crystal & case & functional & remark & shift of the vacuum level from the unmodified surface (against the potential deep in the slab) [eV] \\
\hline
hydroxylated α-Al2O3(0001), with 15.3 bridging OH per nm², after adsorbing 0.7 HF per nm² & 1.37 nm² cell & rev-vdW-DF2//r2SCAN+rVV10 & a rebuilt layer, which a real surface needn't reach & 0.07 \\
initially bare bixbyite In2O3(111) surface after replacement of 0.6 O/nm² with Cl (2 Cl per O replaced) & in-plane supercell area: 1.78 nm2 & r2SCAN+rVV10 & - & 0.23 \\
clean (101) surface of anatase TiO2 with 0.9 O nm⁻² exchanged for Cl at a ratio of 2 Cl per O & in-plane supercell area: 1.16 nm2 & r2SCAN+rVV10 & - & 0.46 \\
initially bare Si(100), with buckled dimers (p(2×2)), after adsorbing 10.2 Cl per nm² & 1.18 nm² cell & rev-vdW-DF2//r2SCAN+rVV10 & a rebuilt layer, which a real surface needn't reach; r2SCAN+rVV10 missed its lab check on level shifts & 0.76 \\
rearranged form of bare monoclinic HfO2(001), after replacing 2.8 O per nm² by S & in-plane supercell area: 1.05 nm2 & HSE06//r2SCAN+rVV10 & - & 0.53 \\
InGaZnO4 (amorphous, OH-terminated, rearranged) with F substituted for OH at an areal density of 6.9 nm⁻² & in-plane supercell area: 1.16 nm2 & HSE06//r2SCAN+rVV10 & one patch of a glass that a learned potential made & 1.77 \\
F/InP(110) with 16.3 F atoms nm⁻² adsorbed on the originally clean surface & in-plane supercell area: 1.47 nm2 & RPBE//r2SCAN+rVV10 & a rebuilt layer, which a real surface needn't reach; r2SCAN+rVV10 missed its lab check on level shifts & 0.52 \\
clean (100) surface of MgO following HF adsorption to a coverage of 5.7 molecules/nm² & in-plane supercell area: 1.41 nm2 & RPBE//r2SCAN+rVV10 & a rebuilt layer, which a real surface needn't reach & -0.81 \\
initially bare monoclinic ZrO2 (-111) surface after exchanging 0.8 O nm⁻² for 2 Br apiece & in-plane supercell area: 1.33 nm2 & HSE06//r2SCAN+rVV10 & - & 0.45 \\
β-Si3N4(0001) with 6.0 NH2 and 6.0 NH per nm², after replacing 0.7 NH2 per nm² by F & 1.50 nm² cell & HSE06//r2SCAN+rVV10 & - & 0.19 \\
SiO2 (amorphous, OH-terminated, rearranged) with Cl substituted for OH at an areal density of 4.1 nm⁻² & in-plane supercell area: 1.45 nm2 & rev-vdW-DF2//r2SCAN+rVV10 & a rebuilt layer, which a real surface needn't reach; one patch of a glass that a learned potential made & 0.61 \\
hydroxylated rutile SnO2(110), with 4.7 terminal OH and 4.7 bridging OH per nm², after replacing 2.3 OH per nm² by Cl & in-plane supercell area: 1.29 nm2 & r2SCAN+rVV10 & sensitive to the slab's thickness & 0.52 \\
H/AlN(10-10) with 13.0 H atoms nm⁻² adsorbed on the originally clean surface & in-plane supercell area: 0.93 nm2 & RPBE//r2SCAN+rVV10 & - & 1.14 \\
initially adsorbate-free β-Ga2O3(010) surface in a rearranged configuration, with O atoms replaced at an areal density of 5.1 nm⁻², each by 2 F & in-plane supercell area: 1.37 nm2 & r2SCAN+rVV10 & a rebuilt layer, which a real surface needn't reach & 0.11 \\
hydroxylated wurtzite ZnO(0001) with 5.6 bridging OH per nm², plus 0.9 HCl per nm² adsorbed on it & in-plane supercell area: 1.08 nm2 & r2SCAN+rVV10 & a rebuilt layer, which a real surface needn't reach; the polar slab has an unscreened field & 1.30 \\
Si0.5Ge0.5(100), with OH on each dimer's Si and H on its Ge, on alternate sides of the row, after replacing 0.8 OH per nm² by Cl & 1.23 nm² cell & rev-vdW-DF2//r2SCAN+rVV10 & one random arrangement of the alloy; r2SCAN+rVV10 missed its lab check on level shifts & 0.52 \\